Computed values

Hf3NbC2Si2 (P3m1), (11-20) surface, 6.4 Å film
functional: r²SCAN
work function φ: 3.35 eV

K₃PtH₅ (P4/mbm), platinum-site lithium (Li_Pt), sublattice concentration 1/4
functional: MACE-MPA-0 (machine-learned potential)
substitutional energy: 2.41 eV

Y₂CrMoCSi₂ (Cm)
functional: optPBE-vdW
remark: doubtful: it includes the strain energy of another functional's geometry
formation enthalpy: -0.61 eV per atom

KNa₂CrO₄ (I4̄2m), (100) face, 14.4 Å thick film
functional: HISS
magnetic moment per atom: 0.12 Bohr magnetons per atom

Au₃In₄Sb₂ (Immm), (010) face, 7.0 Å thick film
functional: r²SCAN+SOC
remark: doubtful: the cell's symmetry or starting geometry may have kept it from a lower structure
work function φ: 4.33 eV

YSi₃ (I4/mmm), yttrium-site molybdenum (Mo_Y) (12-fold site), sublattice concentration 1/8
functional: HSE06
substitutional energy: 3.68 eV

BaMnS₂O₈ (P321)
functional: r²SCAN
lattice constant a: 5.110 Å
cell parameter along the c axis: 7.629 Å

Ba₃As (R3̄m)
functional: PET-OMat-S (machine-learned potential)
polycrystalline shear modulus in the Voigt-Reuss-Hill approximation: 4.82 GPa
VRH Young's modulus: 12.75 GPa
C11: 24.04 GPa
C12: 8.34 GPa
C13: 4.79 GPa
C33: 24.11 GPa

HfTi₂Ga₂ (P4/mbm)
functional: r²SCAN
lattice constant a: 7.252 Å
cell parameter along the c axis: 3.248 Å
density: 8.043 g/cm^3
average nearest-neighbour interatomic distance: 2.634 Å
closest atom–atom distance: 2.526 Å

YSi2, (110) film, about 8 Å thick, with Sc for the outermost Y
functional: HSE06
work function φ: 3.99 eV

ZrFe₂Al (Immm)
functional: HSE06
remark: doubtful: the cells may be in different spin or electronic states, so their differences needn't come from the stated change
cell volume per atom: 15.7 Å^3/atom

O3-NaTiS₂ (R3̄m), (112̄0) face, 10.4 Å thick film
functional: r²SCAN
γ_surf: 0.61 J m⁻²

V₇Co₆ (R3̄m), (101̄1) face, 8.0 Å thick film
functional: r²SCAN
γ_surf: 3.26 J m⁻²

Hf₂ZrNbN₄ (P4/mmm), neutral antisite niobium on the zirconium sublattice (Nb_Zr), 32 atoms per supercell
functional: optPBE-vdW
density of states within about 0.4 eV of the Fermi energy: 0.391 states/eV per atom

Cd₂HgTe₃ (Cmc2₁)
functional: PBEsol
compression modulus: 42 GPa

Ca₄Rh₄SnSi₂GeN₄ (Pm)
functional: HSE03
density of states within about 0.4 eV of the Fermi energy: 0.165 states/eV per atom
formation energy referenced to the P21/m phases of Ca₂Rh₂SiGeN₂ and Ca₂Rh₂SnSiN₂: 3.855 meV/atom